Simulation summary

RuCu$_{2}$Al$_{3}$(110) surface (P4/mmm), film thickness 12.8 Å by r2SCAN+rVV10 => density of electronic states g(E) within roughly 0.2 eV on either side of the Fermi level 0.291 states/eV per atom
HfNb2Sb (Cmcm), (001) surface, 5.3 Å film by HISS => density of electronic states g(E) within roughly 0.2 eV on either side of the Fermi level 0.671 states/eV per atom
TiTaMo2 (Cmcm), (110) surface, 10.3 Å film by r2SCAN => density of electronic states g(E) within roughly 0.2 eV on either side of the Fermi level 1.123 states/eV per atom
ZrIr$_{4}$Sn$_{6}$, (001) surface slab, with a thickness of about 10 Å, orientation given in the ordered crystal's own axes by LDA => density of electronic states g(E) within roughly 0.2 eV on either side of the Fermi level 0.497 states/eV per atom
SrCu$_{3}$(10$\bar{1}$0) surface (P6$_{3}$/mmc), film thickness 10.8 Å by HISS (remark: doubtful) => density of electronic states g(E) within roughly 0.2 eV on either side of the Fermi level 0.334 states/eV per atom
BaIr2GaSn (P4/nmm), (100) surface, 4.4 Å film by WC (remark: doubtful) => density of electronic states g(E) within roughly 0.2 eV on either side of the Fermi level 0.483 states/eV per atom
Ti$_{3}$Ni$_{3}$Ge$_{2}$Si(10$\bar{1}$0) surface (P$\bar{6}$2m), film thickness 21.3 Å by BEEF-vdW => density of electronic states g(E) within roughly 0.2 eV on either side of the Fermi level 0.785 states/eV per atom
MgLa$_{2}$(100) surface (Cmcm), film thickness 5.7 Å by v2-sregTM => density of electronic states g(E) within roughly 0.2 eV on either side of the Fermi level 1.511 states/eV per atom